Calculated properties

crystal	space group	measured	theory	remark	formation energy from the elements [eV/atom]
orthorhombic ordered Hf0.25Zr0.25Ti0.5O2	Cmm2, orthorhombic	-	SevenNet-0+D3(BJ) (machine-learned potential)	-	-3.3
cubic monostrontium ruthenate	Pm-3m, cubic	-	DFT (LDA)	doubtful	-2.2
α-caesium tin iodide	-	-	AM05	-	-1.3
alpha-trimagnesium diantimonide	-	formation enthalpy = -0.591 eV/atom	r2SCAN+D3(BJ)	-	-0.5